| Formula | Space group | Theory | Remark | Energy relative to the composition-weighted average of LaPo and YPo in their Fm-3m forms [meV/atom] |
|---|---|---|---|---|
| LaY3Po4 | Pm-3m | LDA+SOC | doubtful: it includes the strain energy of another functional's geometry | 20.62 |